| compound | system | theory | remark | result |
|---|---|---|---|---|
| Mn6/Ti(0001) | lowest flat-lying form | GGA-PBEsol | includes a change of the slab's own moment; the program warned about an electronic state; the slab's magnetism may be an artefact; its magnetic state differs between methods | r_min(Mn-Mn) within the cluster 2.50 Å; minimum distance to surface Ti atoms 2.27 Å; Hirshfeld-partitioned net spin moment on the supported cluster 15.6 Bohr magnetons; E_adh (vs. isolated cluster at its as-adsorbed geometry, positive if bound) 15.78 eV |
| 6-atom Mn cluster on the clean TiSi₂ (C54) (001) surface | lowest flat-lying form | r2SCAN+rVV10 | the thin slab distorts; the surface is metastable, as it has a lower form | r_min(Mn-Mn) within the cluster 2.83 Å; minimum distance to surface Si atoms 2.42 Å; Σq_Bader over the cluster atoms 0.66 e; Hirshfeld-partitioned net spin moment on the supported cluster 24.2 Bohr magnetons; E_adh (vs. isolated cluster at its as-adsorbed geometry, positive if bound) 13.05 eV |
| Mn6/Ta(110) | lowest heaped or upright form | r2SCAN+rVV10 | - | r_min(Mn-Mn) within the cluster 2.53 Å; minimum distance to surface Ta atoms 2.59 Å; Σq_Bader over the cluster atoms -0.31 e; Hirshfeld-partitioned net spin moment on the supported cluster 15.6 Bohr magnetons; E_adh (vs. isolated cluster at its as-adsorbed geometry, positive if bound) 13.48 eV |